When a tin substitutional on gallium next to a beryllium substitutional on gallium (Sn_Ga–Be_Ga) in monoclinic Ga2O3 (charge 0, on the Ga site with 4 O at 1.84 to 1.87 Å and the Ga site with 6 O at 1.94 to 2.08 Å, atom: Sn with 6 O at 2.02 to 2.12 Å, part of the defect) is calculated with r2SCAN ΔSCF (remark: such values missed their lab check, which had only other elements), the Sn 3d core-level binding energy shift relative to substitutional Sn on the Ga site in charge state +1 is -0.43 eV, the initial-state contribution to the Sn 3d core-level shift relative to substitutional Sn on the Ga site in charge state +1 is -0.42 eV and the final-state contribution to the Sn 3d core-level shift relative to Sn on the Ga site in charge state +1 is -0.01 eV.